| compound | symmetry | method | formation enthalpy [eV per atom] | experimental value |
|---|---|---|---|---|
| PdCaSb | F-43m, No. 216 | DFT-r2SCAN | -0.9 | - |
| PoTe | Fm-3m, No. 225 | r2SCAN+rVV10 | 0.0 | - |
| TcGe | P213 | DFT-r2SCAN | -0.2 | - |
| SiSe2 | R3, No. 146 | DFT-r2SCAN | -0.5 | SiSe2 (phase not stated): formation enthalpy = -177.6 kJ/mol, or -0.6136 eV/atom (single crystal, 298.15 K, fluorine combustion calorimetry) |
| ZrBr2Cl | Cmcm, No. 63 | r2SCAN+rVV10 | -1.8 | - |
| IrCoB2 | P-6m2, No. 187 | DFT-r2SCAN | -0.2 | - |
| Ni2YbGeP | I4mm, No. 107 | DFT-r2SCAN | -0.8 | - |
| Li5SbSe | P4/mmm, No. 123 | DFT-r2SCAN | -1.0 | - |
| PdRhLi3 | R-3m, No. 166 | DFT-r2SCAN | -0.2 | - |
| SnI3Cl3 | P-1, No. 2 | r2SCAN+rVV10 | -0.7 | - |
| LaNaO2 | P4/nmm, No. 129 | DFT-r2SCAN | -2.8 | - |
| Co2NiLi6O6F3 | P21/c, No. 14 | r2SCAN+U | -2.1 | - |